DFT (r2SCAN) predicts that an ultrathin sheet of Pd5AlI2 (uniaxially strained in-plane by +1.5%, normal to a shortest lattice vector) has a strain energy per atom of 0.919 meV atom⁻¹ and a uniaxial stress (tension positive) of 0.988 N/m.
EAM (force field) predicts that Fe3Pt2Ni3 (space group #47) (strained +3% in shear between [100] and [010]) has a strain energy per atom of 2.852 meV atom⁻¹ and a shear component of the stress tensor of 2.618 GPa.
PET-OMat-S+D3(BJ) (machine-learned potential) predicts that WMoSe4 (space group Pmmn) (+1% biaxial strain in the (010) plane, other dimensions held) has a strain energy per atom of 2.723 meV atom⁻¹ and a mean in-plane stress (negative in compression) of 2.115 GPa.
DFT (PBEsol) gives TaNbP2 (space group #44) (-2% equibiaxial strain in (010)) a strain energy per atom of 13.28 meV atom⁻¹ and a mean in-plane stress (negative in compression) of -6.674 GPa.